We ran HSE06 ΔSCF on r²SCAN geometries on a vanadium-on-silicon substitution paired with a germanium-on-silicon substitution in 4H-silicon carbide (space group P6₃mc, hexagonal) (4H polytype, charge +1, on the Si site with 4 C at 1.89 to 1.90 Å and the Si site with 4 C at 1.88 to 1.89 Å, atom: V with 4 C at 1.92 Å, part of the defect) (remark: such values missed their lab check, which had only other elements) and found that its V 2p CLS vs. substitutional vanadium (V) on the Si site in charge state +1 is 0.03 eV.